{"formula": "InCu7", "sg": "Fm-3m", "case": "neutral vacancy on the In sublattice (V_In), 32-atom host supercell", "xc": "vdW-DF2", "electronic density of states near the Fermi level (within about 0.4 eV) [states/eV per atom]": 0.326}
{"formula": "PtPdGe(11-20) surface", "sg": "P3m1", "case": "8.1 Å thick", "xc": "r²SCAN", "remark": "doubtful", "electronic density of states near the Fermi level (within about 0.2 eV) [states/eV per atom]": 0.480}
{"formula": "AlTl2F5", "sg": "Cmcm", "case": "Zn dopant on a Tl site (Zn_Tl), 1 in every 8 substituted", "xc": "DFT-LDA", "remark": "doubtful: it includes the strain energy of another functional's geometry", "substitutional energy [eV]": 2.17}
{"formula": "Ti5MoMn6", "case": "(001) film, about 12 Å thick ({110} on the underlying cubic axes), with Hf for the outermost Ti", "xc": "SOGGA", "E_vac − E_F [eV]": 4.29}
{"formula": "Rh2AgSn2", "sg": "P4/mbm", "case": "(101) surface, 11.4 Å film", "xc": "BEEF-vdW", "E_vac − E_F [eV]": 4.56}
{"formula": "Mg2C", "sg": "Fm-3m", "case": "Sn substituting for Mg, 1 in 32", "xc": "r²SCAN", "remark": "doubtful: the moment doesn't fit the electron count, so bands are partly filled on this k-mesh", "calculated largest energy gap near the Fermi level [eV]": 0.892, "calculated gap between the highest occupied and lowest unoccupied levels [eV]": 0.000}
{"formula": "Zn5CdO6", "sg": "C2/m", "case": "neutral vacancy on the O sublattice (V_O) (next to 1 Cd and 5 Zn), 24-atom host supercell", "xc": "GGA-PBEsol", "calculated largest energy gap near the Fermi level [eV]": 0.627, "calculated gap between the highest occupied and lowest unoccupied levels [eV]": 0.627}
{"formula": "CaZrIr2", "sg": "P4/mmm", "case": "neutral Ca vacancy, 32-atom cell", "xc": "r²SCAN", "average outward displacement of the defect's nearest neighbors [Å]": -0.043, "largest displacement of a host atom [Å]": 0.245}
{"formula": "Au6MgBa2Si(11-20) surface", "sg": "R-3m", "case": "10.1 Å thick", "xc": "HISS", "remark": "doubtful: it includes the strain energy of another functional's geometry", "specific surface energy [J m-2]": 0.64}
{"formula": "rock-salt CrN", "sg": "Fm-3m", "case": "Al substituting for Cr, 25% Al", "xc": "HSE", "remark": "not the ground state", "electronic density of states near the Fermi level (within about 0.4 eV) [states/eV per atom]": 0.005, "net magnetic moment of the simulation cell (spin only) [μB]": 9, "highest spin moment of any atom [μB]": 2.642}
{"formula": "Ti6ZrGe4", "sg": "R-3m", "xc": "r²SCAN", "calculated bandgap energy [eV]": 0.00}
{"formula": "Co8V(110) surface", "sg": "I4/mmm", "case": "20.9 Å thick", "xc": "r²SCAN", "remark": "doubtful", "specific surface energy [J m-2]": 2.47}
{"formula": "Co3Ru5(11-20) surface", "sg": "P3m1", "case": "6.6 Å thick", "xc": "GGA-PBEsol", "specific surface energy [J m-2]": 3.37}
{"formula": "AgRuScY(110) surface", "sg": "P4mm", "case": "4.7 Å thick", "xc": "HSE12s+SOC", "E_vac − E_F [eV]": 3.36}
{"formula": "BiMg7Te8", "sg": "P-4m2", "case": "widely separated impurity pair", "xc": "WC", "remark": "doubtful: it includes the strain energy of another functional's geometry", "energy of the pair relative to the two isolated defects [eV]": -0.352}
{"formula": "Nb6WPd", "sg": "I4/mmm", "case": "(100) surface, 4.6 Å film", "xc": "r²SCAN", "E_vac − E_F [eV]": 4.28}
{"formula": "GeSi7C7Sn", "sg": "Pmm2", "case": "neutral F interstitial, 32-atom cell, from the pure elements", "xc": "GGA-PBEsol", "remark": "doubtful", "ΔE_f [eV]": -0.94}
{"formula": "Ca4Ga2Al", "sg": "R-3m", "case": "(10-11) surface, 4.4 Å film", "xc": "GGA-PBEsol", "calculated bandgap energy [eV]": 0.00}
{"formula": "Ti3Ir2Zn3", "sg": "P-62m", "case": "(10-10) surface, 12.0 Å film", "xc": "GGA-PBEsol", "electronic density of states near the Fermi level (within about 0.2 eV) [states/eV per atom]": 0.808}
{"formula": "YIrSi3", "sg": "I4mm", "case": "(100) surface, 6.2 Å film", "xc": "r²SCAN", "mean distance to the closest neighbouring atom [Å]": 2.472, "distance between the top and bottom atomic planes of the slab [Å]": 4.363, "shortest nearest-neighbor distance [Å]": 2.277}
{"formula": "BaPdSbO6", "sg": "P312", "case": "(11-20) surface, 7.9 Å film", "xc": "r²SCAN", "calculated bandgap energy [eV]": 0.00}
{"formula": "delafossite ScCuO2", "sg": "R-3m", "case": "Rh substituting for Cu, 1 in 13", "xc": "r2SCAN+D3(BJ)-ATM", "remark": "doubtful", "net magnetic moment of the simulation cell (spin only) [μB]": 0.000, "highest spin moment of any atom [μB]": 0.000}
{"formula": "TiNiAl2", "sg": "P3m1", "xc": "EAM (force field)", "lowest optical phonon frequency at Γ (imaginary shown as negative) [cm⁻¹]": 77.64}
{"formula": "V5Ba5O14", "sg": "P-3m1", "case": "Ca dopant on a Ba site (Ca_Ba) (9-fold site), 1 in every 5 substituted", "xc": "r²SCAN", "cell parameter a [Å]": 5.718, "lattice parameter c [Å]": 12.06, "mean distance between the dopant and its 9 nearest neighbours [Å]": 2.779, "relative change in volume per atom [%]": -1.654}
{"formula": "AlNiRuMn", "sg": "F-43m", "case": "Fe dopant on a Ru site (Fe_Ru), 1 in every 8 substituted", "xc": "r²SCAN", "cell parameter a [Å]": 5.855, "mean distance between the dopant and its 8 nearest neighbours [Å]": 2.488, "relative change in volume per atom [%]": -1.029}
{"formula": "SnFe2SrBa2O9", "sg": "P-3m1", "xc": "MACE-MPA-0 (machine-learned potential)", "elastic stiffness coefficient c44 [GPa]": 63.12, "largest normal-mode wavenumber at the simulation cell's Brillouin-zone center [cm⁻¹]": 596.9, "VRH Poisson's ratio": 0.267, "isotropic aggregate V_P [km s⁻¹]": 5.879, "S-wave velocity of the polycrystalline material [km s⁻¹]": 3.316, "elastic-constant Debye temperature T_D [K]": 463.1}
{"formula": "NbVFe2", "sg": "P4/mmm", "case": "(110) surface, 7.9 Å film", "xc": "GGA-PBEsol", "remark": "doubtful", "electronic density of states near the Fermi level (within about 0.2 eV) [states/eV per atom]": 1.147, "spin polarisation in the vicinity of the Fermi level [%]": -24.86, "highest spin moment of any atom [μB]": 1.115}
{"formula": "Pb2RuBiO6", "sg": "P21/c", "case": "(001) surface, 16.6 Å film", "xc": "DFT-LDA", "remark": "not the ground state; doubtful", "E_vac − E_F [eV]": 4.19}
{"formula": "V7Ti5", "sg": "P-3m1", "xc": "HISS", "electronic density of states near the Fermi level (within about 0.4 eV) [states/eV per atom]": 1.261}
{"formula": "AuCs3Ge4(100) surface", "sg": "Pmmn", "case": "10.7 Å thick", "xc": "SevenNet-0 (machine-learned potential)", "specific surface energy [J m-2]": 0.11}
{"formula": "TcCaF6", "sg": "Fm-3m", "xc": "mBEEF", "remark": "doubtful: it includes the strain energy of another functional's geometry", "ΔH_f [eV/atom]": -2.87}
{"formula": "ReFeP", "sg": "Pnma", "case": "(010) surface, 7.5 Å film", "xc": "GGA-PBEsol", "magnetization M [μB per atom]": 0.27}